First-principles data

## calcium metaborate(I)
HSE06 results
computed energy band gap: 7.23 eV

## Ge1 Li6 Sb1 Se2 (space group No. 139)
r2SCAN, for the best-conducting or the mean polarisation results
remark: above a zero of ε1 at 2.98 eV that is too damped to count
lowest plasmon energy (best-conducting or mean polarization): 14.42 eV

## C₁₉H₅₂Br (space group No. 25)
r2SCAN+rVV10 results
ρ_0λ: 99.8 10⁻¹⁶ Ω m²
ρλ along the best axis: 46.4 10⁻¹⁶ Ω m²
current spin polarisation (positive for majority spin): 0.00 %

## Al6 Ga9 Ge31 Sr6 Tl2 (space group No. 155)
r²SCAN results
total magnetic moment per atom: 0.00 μ_B/atom

## La1 O8 Sm1 Ta2 (space group No. 3)
HSE06 results
remark: 4f levels left out
computed energy band gap: 5.58 eV

## Sc4Rh3Sb3 (space group I-43d)
r²SCAN results
volume: 19.9 Å³ per atom

## LiNi2Al (space group Fm-3m)
r2SCAN+rVV10 results
density ρ: 5.68 g/cm³
energy above the convex hull of competing phases: 33 meV/atom
cohesive energy (E_coh): 4.15 eV/atom
total DOS at the Fermi energy: 0.34 per eV per atom

## B3 Be7 (space group No. 229), (111) face
r²SCAN results
electron work function: 4.21 eV

## O6 Pb2 Sn1 (space group No. 136)
HSE06 results
volume: 13.2 Å³ per atom

## YZr9O20 (space group P1)
r²SCAN results
remark: the magnetic order is undecided
largest site-resolved magnetic moment: 0.48 μ_B
magnetisation μ_0M: 0.03 T
E(lowest non-FM order) − E(FM): 0.0 meV per magnetic atom

## Ru1 Te1 Zr1 (space group No. 216), temperature: 900, carriers: holes, doping: 19
r²SCAN results
AMSET p-type PF_best/PF_worst at 900 K and the optimal doping for the best axis: 1.0
peak p-type ZT at 900 K with an assumed lattice thermal conductivity: 2.71
deformation potential constant for holes: 1.3 eV
electronic dielectric constant supplied to AMSET: 15.7
static dielectric constant ε_s (AMSET input): 26.0
effective polar optical phonon energy: 33 meV

## ordered Rb₀.₅Na₀.₅NbSe₂ (space group No. 11)
r2SCAN+rVV10 results
E_form: -1.14 eV/atom

## B4 Mg1 N2 Sc3 (space group No. 166)
r²SCAN results
density ρ: 3.66 g/cm³
energy above the convex hull of competing phases: 58 meV/atom
cohesive energy (E_coh): 5.97 eV/atom
total DOS at the Fermi energy: 0.16 per eV per atom

## CaAl2N2 (space group P63/mmc)
r2SCAN with the gap of HSE06, with independent particles results
extinction coefficient k of the film at 193 nm: 1.38
film RI at 193 nm: 2.20

## TlGa3Al4I16 (space group P2)
HSE06 results
computed energy band gap: 3.87 eV

## B1 O4 V1 (space group No. 82)
PBEsol, of the electrons alone, at long wavelengths results
n: 1.880
Δn: 0.002

## Al1 N2 O4 Si2 Y1 (space group No. 15)
r²SCAN results
E_form: -2.69 eV/atom

## ordered CdGeAs₁.₅P₀.₅ (space group No. 5), (20-1) face
r2SCAN+rVV10 results
specific surface energy: 0.82 J/m^2

## Na4Cd3V3O12Cl (space group P-43n)
r²SCAN results
E_form: -2.12 eV/atom

## Be1 Se1 Te2 Zn2 (space group No. 36)
r²SCAN results
electronic dielectric permittivity ε_el (r2SCAN meta-GGA): 7.11

## Ca1 Ni2 O18 P4 V2 (space group No. 26)
r2SCAN+U results
B_0: 88 GPa

## ordered Sr₀.₅Ca₀.₅TiPd₂Sb₂ (space group No. 82)
r²SCAN results
total magnetic moment per atom: 0.00 μ_B/atom

## ScWOF5 (space group I4/m)
r2SCAN+U results
total magnetic moment per atom: 0.00 μ_B/atom

## TiNbVO6 (space group P21)
HSE06, on the structure from r2SCAN, of the electrons alone, at long wavelengths results
Δn: 0.107
n: 2.386

## Fe3CoSi4 (space group P31)
r²SCAN results
largest site-resolved magnetic moment: 1.30 μ_B
magnetisation μ_0M: 0.42 T
absolute DOS spin polarization at E_F: 46 %
E(lowest non-FM order) − E(FM): 27 meV per magnetic atom

## ordered Ta₁.₅Nb₀.₅MoCN₂ (space group No. 6)
r²SCAN results
total magnetic moment per atom: 0.00 μ_B/atom

## CaSc2Se4 (space group P2/m)
r2SCAN+rVV10 results
B_0: 52 GPa

## gadolinium tungstate (Gd₂W₃O₁₂) (space group No. 198)
r²SCAN results
remark: the magnetic order is undecided
largest site-resolved magnetic moment: 6.86 μ_B
magnetisation μ_0M: 0.00 T
E(lowest non-FM order) − E(FM): 0.0 meV per magnetic atom

## Al1 Be2 F7 (space group No. 5), (010) face
r²SCAN results
specific surface energy: 0.77 J/m^2

## lithium metatantalate (LiTaO₃) (space group No. 52)
HSE06, on the structure from r2SCAN, of the electrons alone, at long wavelengths results
optical birefringence from the HSE06 hybrid functional: 0.175
HSE06 refractive index: 1.994
observed: LiTaO3 (R3c): size of the birefringence 0.006 (single crystal, at 589 nm), refractive index 2.18 (at 633 nm, zero field)

## Sm4Ti3O12 (space group R-3)
r²SCAN results
B_0: 178 GPa

## nickel monosulfide (NiS) (space group No. 221)
a learned potential, Reuss's bound at 300 K, on a structure that the potential relaxed and DFT didn't results
MLFF Reuss bound on the bulk modulus at room temperature: 99.5 GPa
observed: NiS (NiAs type, P63/mmc): bulk modulus 156 GPa (diamond-anvil powder XRD)